First-principles data

B1 MgO in which 2 Mg atoms are replaced by Al and 2 O atoms by N, in 16 formula units, lowest arrangement found, stress-free, space group Fmmm, pseudocubic axes a ≤ b ≤ c / PBEsol on r2SCAN+rVV10 geometries (remark: not checked against measurements) / average BEC of N along a -2.41 e / site-averaged b-axis Born effective charge of nitrogen -2.41 e / mean cc component of the Born effective charge tensor of N -2.01 e / average BEC of O along a -2.03 e / site-averaged b-axis Born effective charge of oxygen -2.03 e / mean cc component of the Born effective charge tensor of O -2.08 e